First-principles data

Formula & Case & Theory & Remark & W–Cl distance in the transition state, breaking bond [Å] & Imaginary frequency of the transition state (magnitude, rigid slab) [1/cm] & Total net Bader charge of the adsorbed species in the TS geometry [e] & Change in forward activation energy on including zero-point energy [eV] \\
\hline
decomposition of WOCl$_{4}$* to WOCl$_{3}$* + Cl* over silicon-terminated tetragonal WSi$_{2}$(112) with preadsorbed tungsten (18.5 atoms/nm²) & supercell area of 1.24 nm² & rev-vdW-DF2 & the layer is metastable; further bonds break past the saddle & 3.03 & 65 & -1.84 & -0.01 \\